- an O vacancy near the interface of amorphous SiO2 on β-Ga2O3(-201), 3.1 Å into the amorphous SiO2 from interface 2, at a site bonded to 2 Si: r²SCAN (remark: one site in one model; one charge is only metastable; includes a wider rearrangement of the stack; its rebonding leaves an atom further out short of a bond; not converged with the cell's size; the same calculation in HSE06 missed its lab check) transition level above valence band of β-Ga2O3 (+2/+1) 3.42 eV
- interstitial H near the interface of amorphous Al2O3 on β-Ga2O3(-201), 5.0 Å into the β-Ga2O3 from interface 2, bonded to 1 O at charge +1, bonded to 2 Ga at charge -1: r²SCAN (remark: one site in one model; one charge is only metastable; the same calculation in HSE06 missed its lab check) transition level above valence band of β-Ga2O3 (+1/-1) 3.34 eV